| crystal | symmetry | system | theory | remark | result | expt. |
|---|---|---|---|---|---|---|
| Ho2O3 | C2/m | - | PBEsol | - | ρ 9.50 g/cm3 | Ho2O3 (cubic, Ia-3): density 8.36 g/cm³ |
| K2PtBr6 | P21/c | - | HSEsol | - | theoretical E_g^dir 2.47 eV; theoretical band gap with SOC 2.43 eV; ρ 4.60 g/cm3; E_compound − E_competing phases -95 meV/atom | K2PtBr6 (Fm-3m): density 4.66 g/cm³ |
| Y₂FeBr₂ | P-3m1 | - | r2SCAN+rVV10 | - | ΔH_f -1.0 eV per atom | - |
| SiC₃H₉Cl | P2₁/m | - | r2SCAN+D4 | - | ΔH_f -0.4 eV per atom | - |
| GdPdHg | P-62m | - | PBE | - | net spin moment 0.0 μB/atom | - |
| Co₇Ge | Im-3m | compare: mixture | LDA against the same mixture | - | energy above the competing phase assemblage in the local-density approximation 125 meV/atom | - |
| NpOsB₄ | Pbam | - | r2SCAN | the magnetic order is undecided | net spin moment 0.0 μB/atom | - |
| KCrTe2 | P-3m1 | - | r2SCAN+rVV10 | - | theoretical E_g^dir 1.24 eV | - |
| Cs₂Mn₂VS₄ | Ibam | - | r2SCAN+rVV10 | - | ΔH_f -1.3 eV per atom | - |
| RuOs₄Ir₄ | I4/mmm | - | PBE | - | ΔH_f 0.0 eV per atom | - |
| Co₅F₁₄ | P-1 | - | r2SCAN+U | - | theoretical band-gap energy 1.1 eV | - |
| LiYS2 | R-3m | - | PBE | - | average volume per atom 20 Å³/atom | - |